DFT results

Q: What does rev-vdW-DF2 give for SiH(ads) → H(ads) + Si(ads) over Mo(110) at 7.1 nm⁻² SiCl precoverage (surface cell area 1.12 nm²) (remark: this method missed its lab check on clean surfaces' barriers; the barrier may be far too high, as the top wasn't joined to the reactant; no saddle, as the path falls straight to the products)?
A: The proposed-path barrier height above the adsorbed initial state is 1.72 eV and the proposed-path E<sub>max</sub> relative to infinitely separated product adsorbates is 1.06 eV.

Task: estimate the RPBE//rev-vdW-DF2 result for the reaction Ta(CH3O)5* → Ta(CH3O)4* + CH3O* on Al-terminated Al3Ta(110) (remark: no saddle, as the path falls straight to the products).
Answer: proposed-path barrier height above the adsorbed initial state 0.75 eV and apparent barrier along the proposed path, referenced to the gas-phase reactant -0.62 eV